DFT results

CuWTa2 in #123 by DFT-r2SCAN => G 58.3 GPa, Young's modulus E 161 GPa, transverse contraction ratio 0.38, volumetric mass density 15.9 g/cm³, bulk modulus under hydrostatic loading 219 GPa, elastic anisotropy (universal index) 0.23
Ag6BaAs2 in #123 by DFT-r2SCAN => enthalpy of formation -0.31 eV/atom
Ba6Sb3O2 in #139 by r2SCAN+rVV10 => reflectance at 450 nm 26 %, reflectance at 550 nm 25 %, reflectance at 633 nm 22 %, reflectance at 650 nm 21 %
C12H11N3O5 in #4 by r2SCAN+rVV10 => DOS effective mass md* of the conduction band 7.5 m0, 300 K effective density of conduction-band states NC 5.1e+20 per cm³, energy difference between the first and second conduction bands 0.04 eV, hole mass 4.6 m0, m*_DOS,h 9.0 m0, 300 K effective density of valence-band states NV 6.8e+20 per cm³
In2Mg7La3 in #166 by DFT-r2SCAN => density of states at the Fermi level 0.83 per eV per atom
TmK3Sb2O6 in #164 by r2SCAN shifted to the HSE06 gap => RI (long-wavelength limit) 1.86, ε∞ 3.45, refractive index at 589 nm 1.91, long-wavelength birefringence 0.078, 589 nm birefringence 0.098, νd 21
IrY5S4 in #139 by DFT-r2SCAN => average Bader volume per Y atom 15.2 Å3, average Bader volume per Ir atom 32.6 Å3, average Bader volume per S atom 27.4 Å3
AlCuPt in #43 by DFT-r2SCAN => Al quadrupolar coupling constant CQ (absolute value) 4.54 MHz, maximum aluminum nuclear quadrupole resonance (NQR) frequency 1.22 MHz
Ti4Cu3O12 in #204 by DFT-r2SCAN => average interband contribution to Im(ε) in the 800–2500 nm range 1.0
In4PdNi in #140 by DFT-r2SCAN => interband ε2 at 0.5 eV 83, interband ε2 at 0.75 eV 53, interband ε2 at 1 eV 37, interband ε2 at 1.25 eV 21, interband ε2 at 1.5 eV 15, interband ε2 at 2 eV 14
AlNaP in #12 by DFT-r2SCAN => average Bader volume per Na atom 10.2 Å3, average Bader volume per Al atom 12.9 Å3, average Bader volume per P atom 41.5 Å3
ZnDyCsSe3 in #63 by r2SCAN+rVV10 shifted to the HSE06 gap => refractive index n along [100] at λ = 589 nm 2.47, refractive index for 589 nm light polarised parallel to the b-axis 2.33, refractive index nc at 589 nm 2.48
La3Pt2AuIn3 in P-62m by DFT-r2SCAN => bare intraband plasma frequency ħω_p 3.28 eV, unscreened plasma energy (minimum over polarisation directions) 2.22 eV, lowest volume plasmon energy Ep 11.42 eV, localized surface plasmon resonance quality factor −ε1/ε2 at 633 nm 0.32, solar absorptivity of the opaque material 44 %, luminous transmittance of a 10 nm thick film 26 %
CoFeY2Ge4 in #38 by DFT-r2SCAN => closest Co–Ge contact distance 2.24 angstrom, closest Fe–Ge contact distance 2.30 angstrom, closest Y–Ge contact distance 3.09 angstrom
Cs3Y2N9H18 in #167 by DFT-HSE06 => computed band gap 4.15 eV
NpTl2O4 in #139 by DFT-r2SCAN => ab-plane hole mass 32 m0